Simulation summary

We ran detailed balance with unit sticking on optB88-vdW//rev-vdW-DF2 on the C2H2/Ir(211) adsorption system (remark: the same calculation in rev-vdW-DF2 missed its lab check on binding energies) and found that its log10 of the thermal desorption rate constant k_des in s⁻¹ at 200 °C is -16.2, its log10 of the thermal desorption rate constant k_des in s⁻¹ at 300 °C is -10.4 and its log10 of the thermal desorption rate constant k_des in s⁻¹ at 400 °C is -6.3.